{"formula": "m-HfO2", "case": "Ca_Hf-C_O associate, charge -1, spin 1/2, on the O site with 3 Hf at a mean 2.08 Å, about C1 symmetry, nucleus: Hf with 6 O at 2.03 to 2.28 Å and 1 C at 2.22 Å, 2.22 Å from the atom with the most spin", "xc": "DD-PBE0 on HSE06 geometries", "remark": "the isotropic part lacks core polarization", "isotropic ¹⁷⁷Hf hyperfine coupling a [MHz]": -19.4, "axial ¹⁷⁷Hf hyperfine coupling b (A∥ = a + 2b) [MHz]": 1.37}
{"formula": "ordered Hf0.5Zr0.5O2", "sg": "Pc", "case": "V_Zr-W_Hf associate, polar orthorhombic phase, Hf and Zr in alternate (001) planes, charge -3, spin 1/2, about C1 symmetry, nucleus: Hf with 7 O at 1.98 to 2.36 Å, 3.74 Å from the atom with the most spin", "xc": "r²SCAN on HSE06 geometries", "remark": "hardly checked against measurements for such a metal; the isotropic part lacks core polarization", "isotropic ¹⁷⁷Hf hyperfine coupling a [MHz]": 3.31, "axial ¹⁷⁷Hf hyperfine coupling b (A∥ = a + 2b) [MHz]": 0.46}
{"formula": "monoclinic ZrO2", "sg": "P21/c", "case": "Hf on Zr's site next to Si on Zr's site, charge -1, spin 1/2, about C1 symmetry, nucleus: Hf with 7 O at 2.04 to 2.26 Å, part of the defect, 3.45 Å from the atom with the most spin", "xc": "DFT-HSE06", "remark": "the isotropic part lacks core polarization", "isotropic ¹⁷⁷Hf hyperfine coupling a [MHz]": 14.8, "axial ¹⁷⁷Hf hyperfine coupling b (A∥ = a + 2b) [MHz]": 0.99}
{"formula": "theta-Al2O3", "sg": "C2/m", "case": "H_i-Hf_Al associate, charge -1, spin 1/2, on the Al site with 6 O at a mean 1.93 Å, about Cs symmetry, nucleus: Hf with 1 H at 1.96 Å and 6 O at 2.03 to 2.30 Å, part of the defect and with the most spin", "xc": "DD-PBE0 on HSE06 geometries", "remark": "hardly checked against measurements for such a metal; the orbital term is left out, and may be large; the isotropic part lacks core polarization", "isotropic ¹⁷⁷Hf hyperfine coupling a [MHz]": 90.3, "axial ¹⁷⁷Hf hyperfine coupling b (A∥ = a + 2b) [MHz]": -12.7}
{"formula": "zircon-type HfSiO4", "case": "La_Hf-La_Hf associate, charge 0, spin 1, about C1 symmetry, nucleus: Hf with 8 O at 2.03 to 2.30 Å, 2.09 Å from the atom with the most spin", "xc": "PBEsol on HSE06 geometries", "remark": "the defect's images may have set the spin's place; the isotropic part lacks core polarization", "isotropic ¹⁷⁷Hf hyperfine coupling a [MHz]": -6.19, "axial ¹⁷⁷Hf hyperfine coupling b (A∥ = a + 2b) [MHz]": -0.21}